Simulation summary

Formula & Space group & Theory & Result \\
\hline
Ti₂VMoC₄ & P6₃/mmc, #194 & DFT-r2SCAN & r2SCAN logarithmically averaged phonon energy ħω_log 35.8 meV; r2SCAN London penetration depth λ_L in the clean limit 97 nm; coherence length ξ of the defect-free superconductor calculated with the r2SCAN functional 381 nm; λ_ep⟨(ħω)²⟩ with the r²SCAN functional 904 meV² \\
ZrNb2C3 & P-3m1 & DFT-r2SCAN & r2SCAN logarithmically averaged phonon energy ħω_log 29.0 meV; r2SCAN London penetration depth λ_L in the clean limit 48 nm; coherence length ξ of the defect-free superconductor calculated with the r2SCAN functional 65 nm; relative spread of the superconducting gap Δ_k across the Fermi surface in r2SCAN 19 %; λ_ep⟨(ħω)²⟩ with the r²SCAN functional 1234 meV² \\
ThRuAsO & P4/nmm, #129 & DFT-r2SCAN & r2SCAN logarithmically averaged phonon energy ħω_log 13.3 meV; r2SCAN London penetration depth λ_L in the clean limit 114 nm; coherence length ξ of the defect-free superconductor calculated with the r2SCAN functional 23 nm; relative spread of the superconducting gap Δ_k across the Fermi surface in r2SCAN 11 %; λ_ep⟨(ħω)²⟩ with the r²SCAN functional 351 meV² \\
HfZrN2 & P4/mmm & DFT-r2SCAN & r2SCAN logarithmically averaged phonon energy ħω_log 26.0 meV; r2SCAN London penetration depth λ_L in the clean limit 30 nm; coherence length ξ of the defect-free superconductor calculated with the r2SCAN functional 59 nm; relative spread of the superconducting gap Δ_k across the Fermi surface in r2SCAN 47 %; λ_ep⟨(ħω)²⟩ with the r²SCAN functional 1200 meV²; J_d (clean limit) 193 MA/cm² \\
Nb₆InSi & F4₁32, #210 & DFT-r2SCAN & r2SCAN logarithmically averaged phonon energy ħω_log 16.2 meV; r2SCAN London penetration depth λ_L in the clean limit 119 nm; coherence length ξ of the defect-free superconductor calculated with the r2SCAN functional 4 nm; relative spread of the superconducting gap Δ_k across the Fermi surface in r2SCAN 22 %; λ_ep⟨(ħω)²⟩ with the r²SCAN functional 504 meV² \\
CaLa₂Si₂S₂ & R3̄m, #166 & DFT-r2SCAN & r2SCAN logarithmically averaged phonon energy ħω_log 23.1 meV; r2SCAN London penetration depth λ_L in the clean limit 65 nm; coherence length ξ of the defect-free superconductor calculated with the r2SCAN functional 551 nm; relative spread of the superconducting gap Δ_k across the Fermi surface in r2SCAN 49 %; λ_ep⟨(ħω)²⟩ with the r²SCAN functional 451 meV² \\
Ba₃Al₂Ge₄ & P31m, #157 & DFT-r2SCAN & r2SCAN logarithmically averaged phonon energy ħω_log 9.1 meV; r2SCAN London penetration depth λ_L in the clean limit 109 nm; coherence length ξ of the defect-free superconductor calculated with the r2SCAN functional 34 nm; relative spread of the superconducting gap Δ_k across the Fermi surface in r2SCAN 42 %; λ_ep⟨(ħω)²⟩ with the r²SCAN functional 152 meV² \\